- cubic Al1 H6 Na1 Rb2 (space group Fm-3m, cubic): mTASK computed widest gap near the Fermi level 7.211 eV, computed gap between filled and empty levels 7.211 eV
- Tl3TiOF5 (space group P1), neutral Tl vacancy (site 3 of 3), 30-atom cell: HSE06 hybrid DFT computed widest gap near the Fermi level 2.703 eV, computed gap between filled and empty levels 1.591 eV, net spin moment of the cell 1 μB, largest spin moment on one atom 0.253 μB